compound  symmetry  system  method  result
WReS4  Cm  sheet, 1 layer  LDA+SOC  DOS near EF (about ±0.2 eV) 0.456 states/eV per atom
orthorhombic AlGaInAs₃  Imm2, #44  (1 0 0)-oriented surface, 6.2-Å-thick slab  DFT (PBE)  EA 4.70 eV